Simulation summary

1. Ca2Pd2ZnAl in Ibam: r²SCAN bare Drude plasma energy 4.55 eV, smallest eigenvalue of the unscreened plasma frequency tensor 2.60 eV, lowest plasmon energy ħω_pl 11.15 eV, plasmonic quality factor −ε1/ε2 at 633 nm 0.79, solar absorptance αs (opaque) 27 %, VLT (10 nm film) 38 %
2. Cs3KAg2F9 in P-3m1: r²SCAN calculated bandgap 0.53 eV
3. C16H13BrFN3O2S in P-1: r²SCAN+rVV10 calculated Eg^dir 2.30 eV
4. La3ScS6 in Pnnm: HSE calculated Eg^dir 1.32 eV, bandgap calculated with spin–orbit coupling (SOC) 1.31 eV
5. Zr4TcZn3 in P4/mmm: r²SCAN Re(ε) at 633 nm 9.1, imaginary part of the dielectric function at 633 nm 26
6. Sr2ZrIrO6 in P21/c: r²SCAN ΔHf -2.72 eV atom⁻¹
7. Ce5Gd2O13 in R3m: r²SCAN atomic volume 14.1 Å³ per atom
8. C17H14CuN3S in P-1: r²SCAN+rVV10 elastic modulus c44 8.3 GPa, elastic modulus c55 9.8 GPa, elastic modulus c66 6.6 GPa, elastic modulus c14 -0.4 GPa, elastic modulus c15 -7.9 GPa, elastic modulus c16 0.1 GPa
9. K3Bi2NpS6 in C2/m, 237Np Mössbauer spectroscopy: r²SCAN+rVV10 δIS (Np, rel. to NpAl2) 22 mm/s
10. Bi2SbTe3 in P-3m1: r²SCAN+rVV10 ⟨q_Bader⟩(Bi) 0.75 e, ⟨q_Bader⟩(Sb) 0.04 e, ⟨q_Bader⟩(Te) -0.51 e
11. GdIn3 in Pm-3m: r²SCAN imaginary part of the interband dielectric function at 0.5 eV 84, imaginary part of the interband dielectric function at 0.75 eV 29, imaginary part of the interband dielectric function at 1 eV 38, imaginary part of the interband dielectric function at 1.25 eV 44, imaginary part of the interband dielectric function at 1.5 eV 37, imaginary part of the interband dielectric function at 2 eV 23
12. Ba3Sr4Mg in P4/mmm: r²SCAN atomic volume 55.6 Å³ per atom
13. Zr3Ir5 in Cmmm: r²SCAN ρλ along the worst axis 17.8 ×10⁻¹⁶ Ω m²
14. RaPbF4 in P4/nmm: r²SCAN + SOC spin-splitting energy ΔE (VB) 0.00 meV, valence-band spin-splitting coefficient α 0.00 eV Å, magnitude of the conduction-band spin splitting 0.00 meV, SOC-induced spin-splitting parameter α (conduction band) 0.00 eV Å
15. Sr2IrN in I-42d: r²SCAN+rVV10 density of states at the Fermi energy 0.51 per eV per atom
16. MnPd2Au in P4/mmm: r²SCAN magnitude of the Mn spin magnetic moment with spin-orbit coupling 4.23 μ_B, total spin magnetic moment with spin-orbit coupling 4.54 μB per formula unit
17. NaScNb(PO4)3 in R3c: r²SCAN Bader volume averaged over Na sites 9.7 Å3, Bader volume averaged over Sc sites 8.0 Å3, Bader volume averaged over Nb sites 9.1 Å3, Bader volume averaged over P sites 2.8 Å3, Bader volume averaged over O sites 16.9 Å3
18. Ca3Be2TiSi2As6O20 in P-3c1: r²SCAN number of electrons in occupied 4p states per As atom 1.7, normalized first moment of the occupied As 4p projected density of states about the VBM -3.98 eV, number of electrons in occupied 2p states per O atom 5.1, normalized first moment of the occupied O 2p projected density of states about the VBM -3.37 eV
19. YMg2Au2Zn2 in R-3m: r²SCAN imaginary part of the interband dielectric function at 0.5 eV 79, imaginary part of the interband dielectric function at 0.75 eV 70, imaginary part of the interband dielectric function at 1 eV 32, imaginary part of the interband dielectric function at 1.25 eV 20, imaginary part of the interband dielectric function at 1.5 eV 12, imaginary part of the interband dielectric function at 2 eV 6.5
20. Ta2NbW in P4/mmm: r²SCAN electric field gradient Vzz at Ta 1.58 ×10²¹ V/m², Ta quadrupolar asymmetry parameter ηQ 0.00, unsigned quadrupole coupling constant (QCC) of Ta 121 MHz, highest-frequency Ta NQR line 26.0 MHz, electric field gradient Vzz at Nb -0.45 ×10²¹ V/m², Nb quadrupolar asymmetry parameter ηQ 0.00
21. AgIn3As2Te2 in P-4m2: r²SCAN+rVV10 electric field gradient Vzz at Te -29.9 ×10²¹ V/m², Te quadrupolar asymmetry parameter ηQ 0.32
22. LaHAt2 in P63/mmc: r²SCAN + SOC spin-splitting energy ΔE (VB) 0.00 meV, valence-band spin-splitting coefficient α 0.00 eV Å, magnitude of the conduction-band spin splitting 0.00 meV, SOC-induced spin-splitting parameter α (conduction band) 0.00 eV Å
23. Ag3Co(NH3)2(CN)6 in C2/c: r²SCAN+rVV10 ΔHf 0.11 eV atom⁻¹
24. Mn4Sb3 in C2/m: r²SCAN atomic volume 20.8 Å³ per atom
25. ordered Pt2Ge0.5Si0.5 in P4/mmm: r²SCAN density of states at the Fermi energy 0.24 per eV per atom
26. Sc3HfNi2 in Pmc21: r²SCAN imaginary part of the interband dielectric function at 3 eV 14, imaginary part of the interband dielectric function at 5 eV 7.7
27. NaNpW2O8 in I-4: r²SCAN me* 2.20 m0
28. Rb2SeOF4 in Cmcm: r²SCAN me* 3.30 m0
29. HfPd6Sn in P4/mmm: r²SCAN shortest Hf–Pd distance 2.80 angstrom, shortest Pd–Pd distance 2.80 angstrom, shortest Pd–Sn distance 2.82 angstrom
30. CaCo2O4 in I41/a: r²SCAN+U calculated bandgap 1.74 eV
31. Sc3AgZn2 in P4/mmm: r²SCAN free-carrier plasma frequency 4.08 eV, root-mean-square Fermi velocity 4.13 ×10⁵ m/s, ρ0λ product 12.8 ×10⁻¹⁶ Ω m², plasma frequency along the direction where it is lowest 3.82 eV, largest intraband plasma frequency 4.21 eV, resistivity × MFP along the best axis 12.1 ×10⁻¹⁶ Ω m²
32. Na2Ag2HfSe4 in C2/m: r²SCAN me* 0.53 m0